Task: estimate the r2SCAN+rVV10 result for strontium manganese gallium telluride (Sr2MnGaTe5) in Cmc21 (T = 300 K).
Answer: median speed of heat-carrying phonons along the highest-κ direction 1.1 km/s and median lifetime of phonons carrying heat along the best-conducting direction 5.8 ps

Task: estimate the r2SCAN+rVV10 result for triclinic NbSe$_2$Cl$_2$ in P-1 (temperature: 600 K).
Answer: median speed of heat-carrying phonons along the highest-κ direction 2.5 km/s and median lifetime of phonons carrying heat along the best-conducting direction 8.5 ps

Task: estimate the r²SCAN result for trigonal GeSiO$_4$ in P3$_1$21 (temperature: 300 K).
Answer: v$_{median}$ of heat carriers along the axis of smallest κ 2.1 km/s and median lifetime of heat-carrying phonons along the direction of lowest thermal conductivity 14 ps

Task: estimate the r²SCAN result for hexagonal Dy$_3$BeCrS$_7$ in P6$_3$ (temperature: 600 K).
Answer: median speed of heat-carrying phonons along the highest-κ direction 2.0 km/s and median lifetime of phonons carrying heat along the best-conducting direction 5.7 ps

Q: What does r²SCAN give for tetragonal BaBe$_2$N$_2$ in I4/mcm (temperature: 600 K)?
A: The v$_{median}$ of heat carriers along the axis of smallest κ is 2.5 km/s and the median lifetime of heat-carrying phonons along the direction of lowest thermal conductivity is 4.2 ps.

Q: What does r²SCAN give for Dy(SeO3)Cl in Pnma (at 600 K)?
A: The v$_{median}$ of heat carriers along the axis of smallest κ is 1.5 km/s and the median lifetime of heat-carrying phonons along the direction of lowest thermal conductivity is 4.3 ps.

Task: estimate the r2SCAN+rVV10 result for monoclinic MgPTe$_3$ in C2/m (temperature: 600 K).
Answer: median speed of heat-carrying phonons along the highest-κ direction 1.6 km/s and median lifetime of phonons carrying heat along the best-conducting direction 7.6 ps

Q: What does r2SCAN+rVV10 give for monoclinic SnTeSe in C2/m (temperature: 300 K)?
A: The v$_{median}$ of heat carriers along the axis of smallest κ is 0.95 km/s and the median lifetime of heat-carrying phonons along the direction of lowest thermal conductivity is 38 ps.

Q: What does r2SCAN+rVV10 give for monoclinic AsSe$_2$ in C2 (temperature: 300 K)?
A: The v$_{median}$ of heat carriers along the axis of smallest κ is 0.78 km/s and the median lifetime of heat-carrying phonons along the direction of lowest thermal conductivity is 11 ps.

Q: What does r2SCAN+rVV10 give for orthorhombic K$_2$VAs$_2$ in Ibam (temperature: 600 K)?
A: The v$_{median}$ of heat carriers along the axis of smallest κ is 1.2 km/s and the median lifetime of heat-carrying phonons along the direction of lowest thermal conductivity is 2.7 ps.

Q: What does r2SCAN+rVV10 give for monoclinic GeTeSe in P2$_1$/m (temperature: 600 K)?
A: The median speed of heat-carrying phonons along the highest-κ direction is 1.4 km/s and the median lifetime of phonons carrying heat along the best-conducting direction is 3.0 ps.

Task: estimate the r²SCAN result for rhombohedral RbTmO$_2$ in R-3m (temperature: 600 K).
Answer: median speed of heat-carrying phonons along the highest-κ direction 2.0 km/s and median lifetime of phonons carrying heat along the best-conducting direction 3.5 ps